Computed values

Ge$_{2}$BiGaTe$_{5}$ [Cm] by HSE -> atomic volume 33.0 Å³/atom
La$_{3}$BiAs$_{2}$ [Immm] by PET-OMAD-S (machine-learned potential) -> atomic volume 31.2 Å³/atom
LaYInGa [P4mm] by GGA-PBEsol -> atomic volume 25.5 Å³/atom
Hf$_{2}$Nb$_{2}$Cu [I4/mmm] by GGA-PBEsol -> atomic volume 17.8 Å³/atom